DFT results

[r2SCAN+rVV10] AlMe2Cl adsorbed on θ-TaN(0001), with a full layer of NH in the places of the next N, adsorbed without dissociation, 1.12/nm² (remark: not checked against measurements; an idealized termination; counts from the monomer, though the vapour can be largely dimers): adsorption energy (negative if bound) = -1.23 eV
[HSE06 on r2SCAN geometries] a-InGaZnO₄ model prepared by cooling at 270 K/ps, O atom (bonded to 1 In and 2 Ga; 3.05 Å from the defect) at an O vacancy holding one H (charge -1; as H on metal; the missing O was bonded to 1 In and 2 Ga; nearest metals Ga at 1.7 Å, Ga at 1.8 Å, In at 2.5 Å, Ga at 3.4 Å and Zn at 3.4 Å) (remark: such values missed their lab check; a learned potential made the glass; metals trap two of the electrons, and in HSE06 such forms are almost never as stable as charge +1; includes a lasting rearrangement of the glass): ¹⁷O quadrupole coupling constant (C_Q) = 5.29 MHz
[HSE] interstitial O in a stack of amorphous HfO2 and amorphous SiO2 between TiN(001) electrodes with 1.7 more O per nm², 2.0 Å from the electrode's outer plane at interface 2 (with the amorphous SiO2), 8.6×10¹³ per cm² (remark: one site in one model): number of electrons transferred from the defect to the electrode (Bader) = -0.88, Q_Bader(O) = -1.20 e
[transition-state theory on r2SCAN+rVV10] Ru(0001) with a (2×2) overlayer of 0.25 ML O in hcp hollow sites, reaction MoO2Cl2 → MoO2Cl* + Cl*, 1.01 nm² supercell, gas pressure 10 Pa (remark: this method missed its lab check on sticking probabilities; an upper limit; no saddle was found): log₁₀ of the net reaction rate per surface site (s⁻¹) at 150 °C, side reactions ignored = 4.3, log₁₀ of the net reaction rate per surface site (s⁻¹) at 250 °C, side reactions ignored = 4.2, log₁₀ of the net reaction rate per surface site (s⁻¹) at 350 °C, side reactions ignored = 4.2, log₁₀ of the net reaction rate per surface site (s⁻¹) at 450 °C, side reactions ignored = 4.1
[RPBE//r2SCAN+rVV10] clean W(110), reaction C4H11OSi* + H2O → SiMe3(OMe) + OH* at a full inhibitor layer of methoxytrimethylsilane (bound by SiMe3(OMe) → SiC4H11O* + ½ H2; 2.7 per nm²), 1.48 nm² supercell (remark: r2SCAN+rVV10 missed its lab check on layers' densities and losses; some of the layer's molecules broke further as it was packed): ETS − EIS, with the adsorbed state as initial state (IS) = 0.61 eV, apparent barrier (transition state vs. separated reactants) = 0.96 eV, reaction energy with the products still adsorbed, referenced to the separated reactants = -0.37 eV, ΔE, separated reactants → separated products = -1.91 eV, by-product desorption energy = -1.54 eV
[rev-vdW-DF2//r2SCAN+rVV10] bare Cu(111), HfCl4 adsorbed on a full inhibitor layer of methanesulfonic acid (bound by MeSO3H → CH3SO3* + ½ H2; 5.4 per nm²), 1.48 nm² cell (remark: not checked against measurements; the reference layer relaxed to a lower form): molecular E_ads, negative for exothermic adsorption = -0.91 eV
[r²SCAN] antipolar orthorhombic (Pbca) ZrO₂ doped with 6.25 cat.% Si, in-plane lattice fixed to the polar phase's (111) plane at -1% biaxial strain, most stable orientation of this phase, one Zr₃₀Si₂O₆₄ special quasirandom structure (remark: not checked against measurements): shortest pseudocubic lattice parameter = 5.028 Å, intermediate edge length of the pseudocubic cell = 5.068 Å, long-axis lattice parameter of the pseudocubic cell = 5.233 Å
[LAK on r2SCAN geometries] amorphous indium gallium oxide with an atomic In:Ga ratio of 1:2, In atom (neighbours O at 2.10, 2.11, 2.12, 2.14 and 2.15 Å; nearest metal Ga at 2.93 Å; 4.26 Å from the defect) at an O vacancy holding two H (charge +1; as two H on metals; the missing O was bonded to 1 In and 2 Ga; nearest metals Ga at 1.8 Å, In at 2.4 Å, In at 3.1 Å, Ga at 3.3 Å and Ga at 3.4 Å) (remark: a learned potential made the glass; the isotropic part lacks core polarization; this form is never the stable one in HSE06): isotropic hyperfine parameter a for In-115 = 18.4 MHz, ¹¹⁵In HFCC (smallest-magnitude principal component) = 16.7 MHz, principal hyperfine parameter Aii of ¹¹⁵In (second largest in magnitude) = 16.9 MHz, ¹¹⁵In HFCC (largest-magnitude principal component) = 21.6 MHz